HfTi2N3 (space group P-3m1), +1.6% biaxial strain in the (11-20) plane
functional: PBEsol
strain normal to the (11-20) plane: -0.981 %

LaPb2NbO6 (lanthanum lead niobium oxide) (space group No. 123)
functional: SevenNet-l3i5 (machine-learned potential)
volume: 16.5 Å³/atom

Ni3Al7 (space group Im-3m)
functional: PBE
remark: doubtful: it includes the strain energy of another functional's geometry
formation energy: -0.44 eV/atom

Ga3P2As (space group No. 156)
functional: PBEsol
volume: 20.9 Å³/atom

phosphorus(V) fluoride (PF5) (space group No. 194), +4.5% shear strain between [1-100] and [0001]
functional: r2SCAN+D3(BJ)
mean distance to the nearest neighbour: 1.557 Å
shortest distance from P to its first shell of neighbours: 1.537 Å
longest distance from P to its first shell of neighbours: 1.597 Å

MoPt (space group P4/mmm), on the lattice of CoPt
functional: MACE-MPA-0 (machine-learned potential)
remark: without LO-TO splitting
highest zone-center phonon: 286 cm-1

SnZrGe2 (tin zirconium germanide) (space group No. 156)
functional: PET-OMAD-S (machine-learned potential)
lowest optical phonon at the zone centre (negative if imaginary): 111.9 cm⁻¹

cubic niobium monocarbide
functional: LDA
bulk modulus: 336 GPa
experiment: bulk modulus = 307 GPa (initial value from lattice parameter compression, shock-based marker pressure scale, high-pressure X-ray diffraction)

Re3P (rhenium phosphide) (space group No. 121)
functional: MACE-MPA-0 (machine-learned potential)
lowest optical phonon at the zone centre (negative if imaginary): -30.45 cm⁻¹

WMoS4 (tungsten molybdenum sulfide), 2D form, +2% uniaxial strain in its plane, at right angles to a shortest lattice vector
functional: HSE06@PBE
theoretical band gap: 2.08 eV

WMoRu5Ir intermetallic (space group No. 38)
functional: r²SCAN
formation energy: -0.15 eV/atom

Sr2RuSnO6 (space group P4/mmm)
functional: SevenNet-l3i5 (machine-learned potential)
bulk modulus: 153 GPa